Br5 Ga1 Ge1 (#9) by HSE06 → calculated bandgap 3.2 eV
Cu1 Ir3 Si4 Y2 (#115) by HSE06 → calculated bandgap 0.0 eV